DFT results

[harmonic transition-state theory on RPBE//rev-vdW-DF2] the reaction Ru(C2H5)* + O* → Ru(CH3CH)* + OH* on Ru(10-11) (remark: the barrier may be too low, as DFT didn't follow the whole path): common logarithm of the rate constant of the forward reaction in s⁻¹ per site, at 200 °C and unit coverages = -3.9, common logarithm of the rate constant of the forward reaction in s⁻¹ per site, at 300 °C and unit coverages = -1.0, common logarithm of the rate constant of the forward reaction in s⁻¹ per site, at 400 °C and unit coverages = 1.0, log10 k_b (s⁻¹ per site, unit coverages) at 300 °C = 6.6
[harmonic transition-state theory on rev-vdW-DF2] surface reaction N₂H₄* + I* ⟶ NH₂NH* + HI* on the Mo(111) slab (remark: this method missed its lab check on barriers): common logarithm of the rate constant of the forward reaction in s⁻¹ per site, at 200 °C and unit coverages = -9.1, common logarithm of the rate constant of the forward reaction in s⁻¹ per site, at 300 °C and unit coverages = -4.9, common logarithm of the rate constant of the forward reaction in s⁻¹ per site, at 400 °C and unit coverages = -2.0, log10 k_b (s⁻¹ per site, unit coverages) at 300 °C = 4.7